First-principles data

compound, functional, remark, result
Pt₃Sn(111) on top of zinc metatitanate (0001), r²SCAN+rVV10 with HSE06 band edges, -, electron barrier 2.11 eV
film of europium on In₂AsP(001), r²SCAN with HSE06 band edges, this method failed a lab check: a barrier's change between two contacts on one III–V crystal; this method failed a lab check: a barrier's change between two nitrides or other such compounds on Si or Ge, electron barrier -0.661 eV; hole barrier 1.41 eV
Pb(001) on LaScO3(001) (orthorhombic perovskite structure), r²SCAN+rVV10 with HSE06 band edges, -, electron barrier 2.55 eV
P-3m1 PtSe2(0001) on F-43m CdTe(110), r²SCAN+rVV10 with HSE06 band edges, this method failed a lab check: a barrier's change between two metals on one substrate, electron barrier 0.627 eV; hole barrier 0.664 eV
bcc molybdenum(110) on top of orthorhombic barium metasilicate (001), r²SCAN+rVV10 with HSE06 band edges, this method failed a lab check: a barrier's change between two metals on one substrate, electron barrier 2.01 eV; hole barrier 4.45 eV
1L-MoSSe (S side down) supported on titanium nitride (100), r²SCAN+rVV10 with HSE06 band edges, "this method failed a lab check: a barrier's change between two contacts, against spectra", electron barrier 0.135 eV; hole barrier 1.81 eV
P-3m1 Ta2C(0001) on Fm-3m K2SiF6(111), r²SCAN+rVV10 with HSE06 band edges, this method failed a lab check: a barrier's change between two metals on one substrate, electron barrier 4.74 eV; hole barrier 5.46 eV
1L-HfS₂ supported on aluminum(111), r²SCAN+rVV10 with HSE06 band edges, "this method failed a lab check: a barrier's change between two contacts, against spectra", electron barrier 0.290 eV; hole barrier 1.76 eV
"fcc aluminum(110) on top of orthorhombic La₄O₄Se₃(110), coincidence cell 2", r²SCAN+rVV10 with HSE06 band edges, this method failed a lab check: a barrier's change between two metals on one substrate, electron barrier 0.357 eV; hole barrier 1.87 eV
Sb(0001) on SnO2(100) (rutile structure), r²SCAN+rVV10 with HSE06 band edges, -, electron barrier -0.494 eV
bcc vanadium(100) on top of cubic barium zirconate (100), r²SCAN+rVV10 with HSE06 band edges, this method failed a lab check: a barrier's change between two metals on one substrate, electron barrier 1.08 eV; hole barrier 3.60 eV
hexagonal Ti₂GaC(0001) on top of cubic boron arsenide (110), r²SCAN+rVV10 with HSE06 band edges, this method failed a lab check: a barrier's change between two metals on one substrate, electron barrier 1.17 eV; hole barrier 0.589 eV